{"formula": "gas-phase ligand exchange MoH2Cp2 + AlH3 → MoH3Cp + AlH2Cp", "xc": "ωB97M-V//ωB97X-D3(BJ)", "remark": "not checked against measurements", "relative enthalpy ΔH of the singlet TS in step 2 of 2 at 298 K (separated reactants as zero) [kJ mol⁻¹]": 22.6}
{"formula": "wurtzite Zn0.67Mg0.33O alloyed with Sr at 8.33% of the cation sites", "case": "fully relaxed Zn28Mg16Sr4O48 supercell, one special quasi-random structure", "xc": "DFT-r2SCAN", "remark": "not checked against measurements", "lattice constant a [angstrom]": 3.311, "c-axis lattice parameter [angstrom]": 5.217}
{"formula": "single gas-phase pair of neutral Ru and In atoms", "case": "pair energy minus the sum of the isolated-atom energies, lowest state found", "xc": "scalar-relativistic MP2", "remark": "not checked against measurements", "interatomic potential at 2 Å [eV]": 0.614, "interatomic potential at 2.2 Å [eV]": -1.725, "interatomic potential at 2.4 Å [eV]": -1.769}
{"formula": "clean TiN(100) surface", "case": "reaction C6H6 → C6H5* + H* (by C-H scission, with the H going to the surface's N), 1.16 nm² surface unit cell", "xc": "rev-vdW-DF2//r2SCAN+rVV10", "remark": "r2SCAN+rVV10 missed its lab check on barriers; its electronic state is in doubt", "energy barrier with respect to the adsorbed state [eV]": 1.54, "apparent barrier (transition state vs. separated reactants) [eV]": 0.90}
{"formula": "amorphous In-Ga-Zn oxide (In:Ga:Zn = 2:1:2)", "case": "Zn atom (with a share of the trapped electrons; neighbours O at 2.01 and 2.02 Å; nearest metal In at 2.87 Å; 1.52 Å from the defect) at an O vacancy (charge 0; the missing O was bonded to 2 In, 1 Ga and 1 Zn; nearest metals Zn at 1.5 Å, In at 1.9 Å, Ga at 2.5 Å, In at 2.6 Å and Zn at 3.1 Å)", "xc": "LAK on r2SCAN geometries", "remark": "such values missed their lab check; a learned potential made the glass", "⁶⁷Zn NMR quadrupolar coupling parameter C_Q [MHz]": 37.7, "η (EFG)": 0.28}
{"formula": "amorphous phase of In-Ga-Zn-O with 3:1:1 cation stoichiometry", "case": "Zn atom (bonded to 4 O; 2.98 Å from the defect) at an O vacancy holding one H (charge +1; as H on metal; the missing O was bonded to 2 In and 1 Zn; nearest metals In at 1.9 Å, In at 2.2 Å, Zn at 3.0 Å, Ga at 3.2 Å and In at 3.7 Å)", "xc": "LAK on r2SCAN geometries", "remark": "such values missed their lab check; a learned potential made the glass; includes a lasting rearrangement of the glass", "⁶⁷Zn NMR quadrupolar coupling parameter C_Q [MHz]": -23.9}
{"formula": "gas-phase ion-pair dissociation e⁻ + GeHI2 → GeI2⁺ + H⁻ + e⁻", "xc": "B2GP-PLYP-D3(BJ)//ωB97X-D3(BJ)", "remark": "not checked against measurements", "0 K thermochemical threshold energy [eV]": 9.78}
{"formula": "orthorhombic Ti3B4", "sg": "Immm, orthorhombic", "xc": "optB88-vdW//rev-vdW-DF2", "remark": "not checked against measurements", "enthalpy of formation at 298 K (harmonic approximation) [eV/atom]": -0.937}